Simulation summary

compound; symmetry; case; method; remark; result
SnSi6C; P3m1; at 10 GPa; DFT (LDA); -; DOS near E_F (about ±0.2 eV) 0.207 states/eV per atom
HfSi2Ta2Zr; I4mm; -; MS0; -; DOS near E_F (about ±0.2 eV) 0.473 states/eV per atom
Cu3PtGa4; P4/mmm; on the lattice of Ir3PtGa4; optB88-vdW; -; DOS near E_F (about ±0.2 eV) 0.360 states/eV per atom
AlGeMn2; I4mm; with the lattice vectors of Mn2GaGe; DFT-HSE06; doubtful: it relaxed to a cell whose proportions differ from the given one's by over 8%; "DOS near E_F (about ±0.2 eV) 0.630 states/eV per atom; ⟨v_F⟩ 2.015 10⁵ m/s"
HfIr; P4/mmm; with the lattice vectors of NbIr; HSE12s; -; "DOS near E_F (about ±0.2 eV) 0.562 states/eV per atom; ⟨v_F⟩ 7.851 10⁵ m/s"
NbRuIrMo; Pmmm; on the lattice of NbRuIrCo; LAK; -; "DOS near E_F (about ±0.2 eV) 0.857 states/eV per atom; ⟨v_F⟩ 6.207 10⁵ m/s"
GeLa2Si; Amm2; -; HSE12; -; "DOS near E_F (about ±0.2 eV) 0.580 states/eV per atom; ⟨v_F⟩ 3.949 10⁵ m/s"
AuCa2Co3; R-3m; biaxial ε_∥ = +2%, (10-10) plane; BLYP; -; "DOS near E_F (about ±0.2 eV) 0.822 states/eV per atom; spin polarization around the Fermi energy -56.88 %; largest local magnetic moment (spin contribution) 1.423 μB"
NiPTi; P-6m2; -; DFT-HSE06; -; "DOS near E_F (about ±0.2 eV) 0.532 states/eV per atom; ⟨v_F⟩ 3.842 10⁵ m/s"
HInSe; P-1; with the lattice vectors of AuSeH; r²SCAN+rVV10; -; DOS near E_F (about ±0.2 eV) 0.317 states/eV per atom
Mo2Ru3Ti; P4/mmm; -; DFT (LDA); -; DOS near E_F (about ±0.2 eV) 0.865 states/eV per atom
alpha-Ta2C; P-3m1; -; DFT-r2SCAN; -; DOS near E_F (about ±0.2 eV) 0.232 states/eV per atom
FeNbO6PbSr; F-43m; -; LDA+SOC; not the ground state; "DOS near E_F (about ±0.2 eV) 0.368 states/eV per atom; largest local magnetic moment (spin contribution) 3.402 μB; max. abs. orbital moment on a single atom 0.044 μB"
Se3SnTeZr; P3m1; with the lattice vectors of ZrTiSe3Te; mBEEF; -; DOS near E_F (about ±0.2 eV) 0.230 states/eV per atom
RuPt5; Cmmm; -; DFT (LDA); -; DOS near E_F (about ±0.2 eV) 1.566 states/eV per atom
As2BaSc2; I4/mmm; -; DFT (LDA); -; DOS near E_F (about ±0.2 eV) 0.970 states/eV per atom
PtIrCu2; Fm-3m; -; PBEsol+SOC; -; DOS near E_F (about ±0.2 eV) 1.519 states/eV per atom
C2InPdTi4; P-6m2; with the lattice vectors of Ti4CuInC2; DFT-HSE06; -; DOS near E_F (about ±0.2 eV) 0.523 states/eV per atom
HfTiNb8; Cmmm; +4.5% biaxial strain in the (010) plane; WC; -; DOS near E_F (about ±0.2 eV) 1.425 states/eV per atom
MoTaW; Amm2; -; r²SCAN+SOC; -; DOS near E_F (about ±0.2 eV) 0.432 states/eV per atom
Hg3SeSnTe3; P4/mmm; -; DFT (LDA); -; "DOS near E_F (about ±0.2 eV) 0.456 states/eV per atom; polycrystalline shear modulus in the Voigt-Reuss-Hill approximation 24.87 GPa; Young's modulus (Voigt–Reuss–Hill average) 65.68 GPa; c11 89.99 GPa; c12 54.06 GPa; c13 35.33 GPa"
RuCu3; P-6m2; -; DFT-PBEsol; -; "DOS near E_F (about ±0.2 eV) 0.778 states/eV per atom; polycrystalline shear modulus in the Voigt-Reuss-Hill approximation 66.93 GPa; Young's modulus (Voigt–Reuss–Hill average) 180.8 GPa; c11 313.7 GPa; c12 196.8 GPa; c13 119.0 GPa"
AsGeRu2Sr; I4mm; -; HISS; -; "DOS near E_F (about ±0.2 eV) 0.334 states/eV per atom; polycrystalline shear modulus in the Voigt-Reuss-Hill approximation 72.79 GPa; Young's modulus (Voigt–Reuss–Hill average) 172.3 GPa; c11 251.2 GPa; c12 57.57 GPa; c13 41.39 GPa"
AgCoGaZn; F-43m; with the lattice vectors of IrCoZnGa; DFT-r2SCAN; -; "DOS near E_F (about ±0.2 eV) 0.227 states/eV per atom; ⟨v_F⟩ 9.136 10⁵ m/s; spin polarization around the Fermi energy 1.06 %; largest local magnetic moment (spin contribution) 1.422 μB"